Simulation summary

[PBEsol on HSE06 geometries] α-quartz SiO2 (space group P3221), N on O's site next to interstitial Cu, charge +1, spin 1/2, about C1 symmetry, nucleus: O with 2 Si at 1.64 to 1.67 Å and 1 Cu at 2.20 Å, 2.2 Å from the atom with the most spin: isotropic ¹⁷O hyperfine coupling a = -26.9 MHz, axial ¹⁷O hyperfine coupling b (A∥ = a + 2b) = -5.66 MHz, net spin on the atom (in its Voronoi cell) = 0.032 electrons
[r2SCAN on HSE06 geometries] monoclinic hafnium dioxide, nitrogen–nitrogen defect pair (N_i–N_i), charge +1, spin 1/2, about C1 symmetry, nucleus: O with 1 N at 1.44 Å and 3 Hf at 2.13 to 2.33 Å, 2.17 Å from the atom with the most spin (remark: this charge is never the stable one; in a test radical the isotropic part was over 25% off the all-electron value): isotropic ¹⁷O hyperfine coupling a = -18.8 MHz, axial ¹⁷O hyperfine coupling b (A∥ = a + 2b) = -20.7 MHz